First-principles data

Q: What does r2SCAN give for CdTe (space group F-43m) (under (110)[1-10] shear, all other stress components relaxed)?
A: The d(Cd–Te) of the most stretched bond at shear strain γ = 17.5% is 2.842 Å, the d(Cd–Te) of the most stretched bond at shear strain γ = 21% is 2.844 Å, the d(Cd–Te) of the most stretched bond at shear strain γ = 24.5% is 2.847 Å, the d(Cd–Te) of the most stretched bond at shear strain γ = 28% is 2.850 Å, the d(Cd–Te) of the most stretched bond at shear strain γ = 31.5% is 2.854 Å and the d(Cd–Te) of the most stretched bond at shear strain γ = 35% is 2.859 Å.